First-principles data

copper niobium selenide (CuNb3Se6) in P63/mcm, #193 by r2SCAN → Im ε_inter at ħω = 0.5 eV 9.5, Im ε_inter at ħω = 0.75 eV 4.0, Im ε_inter at ħω = 1 eV 2.3, Im ε_inter at ħω = 1.25 eV 2.3, Im ε_inter at ħω = 1.5 eV 2.1, Im ε_inter at ħω = 2 eV 7.1
Y4PS3 in I4/mmm, #139 by r2SCAN → Im ε_inter at ħω = 0.5 eV 46, Im ε_inter at ħω = 0.75 eV 9.0, Im ε_inter at ħω = 1 eV 3.2, Im ε_inter at ħω = 1.25 eV 1.6, Im ε_inter at ħω = 1.5 eV 1.1, Im ε_inter at ħω = 2 eV 0.84
NaAg2BiO4 in P4/nmm by r2SCAN → Im ε_inter at ħω = 0.5 eV 18, Im ε_inter at ħω = 0.75 eV 14, Im ε_inter at ħω = 1 eV 9.5, Im ε_inter at ħω = 1.25 eV 5.1, Im ε_inter at ħω = 1.5 eV 3.8, Im ε_inter at ħω = 2 eV 2.9
double perovskite Ba2MgReO6 by r2SCAN → Im ε_inter at ħω = 0.5 eV 1.3, Im ε_inter at ħω = 0.75 eV 0.18, Im ε_inter at ħω = 1 eV 0.02, Im ε_inter at ħω = 1.25 eV 0.00, Im ε_inter at ħω = 1.5 eV 0.00, Im ε_inter at ħω = 2 eV 0.00
Ca-Pt-Ga-Sn compound CaPt2GaSn in P4/nmm, #129 by r2SCAN → Im ε_inter at ħω = 3 eV 6.4, Im ε_inter at ħω = 5 eV 6.2
Ca-Au-Sn compound Ca3Au3Sn2 in Cmcm, #63 by r2SCAN → Im ε_inter at ħω = 3 eV 7.9, Im ε_inter at ħω = 5 eV 5.2
SrRu2Sn2B in P4/mmm by r2SCAN → Im ε_inter at ħω = 0.5 eV 10, Im ε_inter at ħω = 0.75 eV 13, Im ε_inter at ħω = 1 eV 30, Im ε_inter at ħω = 1.25 eV 18, Im ε_inter at ħω = 1.5 eV 15, Im ε_inter at ħω = 2 eV 13
LaIrIn5 in P4/mmm by r2SCAN → Im ε_inter at ħω = 0.5 eV 44, Im ε_inter at ħω = 0.75 eV 36, Im ε_inter at ħω = 1 eV 29, Im ε_inter at ħω = 1.25 eV 25, Im ε_inter at ħω = 1.5 eV 22, Im ε_inter at ħω = 2 eV 21
Mn-Ni-Cu-In compound MnNiCuIn in F-43m, #216 by r2SCAN → Im ε_inter at ħω = 3 eV 11, Im ε_inter at ħω = 5 eV 7.7
Cu-Au-Zn compound Cu4AuZn5 in P4/mmm, #123 by r2SCAN → Im ε_inter at ħω = 0.5 eV 62, Im ε_inter at ħω = 0.75 eV 23, Im ε_inter at ħω = 1 eV 9.8, Im ε_inter at ħω = 1.25 eV 3.9, Im ε_inter at ħω = 1.5 eV 2.6, Im ε_inter at ħω = 2 eV 1.4
ScCrAs2 in R-3m by r2SCAN → Im ε_inter at ħω = 0.5 eV 20, Im ε_inter at ħω = 0.75 eV 18, Im ε_inter at ħω = 1 eV 17, Im ε_inter at ħω = 1.25 eV 15, Im ε_inter at ħω = 1.5 eV 15, Im ε_inter at ħω = 2 eV 16
Hf-Ta-Fe compound HfTaFe2 in P4/mmm, #123 by r2SCAN → Im ε_inter at ħω = 3 eV 20, Im ε_inter at ħω = 5 eV 13